First-principles data

With PBE0, we obtain for Zr2GeSiO8 [Cmm2] a calculated max. energy gap near E_F of 4.955 eV and a calculated energy separation between the highest filled and lowest empty states of 4.955 eV. Calculations on trigonal La2Ni2Pd2Zn3Ge3 [P-3m1] with PET-OMat-S (machine-learned potential) yield a mean atomic volume of 17.9 A^3/atom. Calculations on cubic RuRhGa2 (110) [Fm-3m] (10.6 Å film) with MACE-MPA-0 (machine-learned potential) yield a surface energy σ of 1.61 J/m^2. With DFT (PBEsol), we obtain for rhombohedral PbCdTe2 [R-3m] (remark: doubtful: it includes the strain energy of another functional's geometry) an E_form of -0.30 eV atom⁻¹. Calculations on tetragonal RuCuAl4 [P4/mmm] with SevenNet-0 (machine-learned potential) yield an elastic stiffness constant C44 of 25.45 GPa. With CHGNet 0.3.0 (machine-learned potential), we obtain for the (100) surface of rutile SnO2 [P42/mnm] (12.1 Å film) a surface energy σ of 0.94 J/m^2. Calculations on the S_Se defect (site 7 of 7) in monoclinic BaGa4Se7 (BGSe) [Pc] (1 in 14) with HSE06+D3(BJ) yield a calculated max. energy gap near E_F of 2.570 eV and a calculated energy separation between the highest filled and lowest empty states of 2.570 eV. Experimentally, undoped BaGa4Se7 (Pc) has a band gap of 2.64 eV. With SCAN, we obtain for a freestanding sheet of 3R-tungsten disulphide (2 layers) an average electron effective mass of 0.29 mₑ.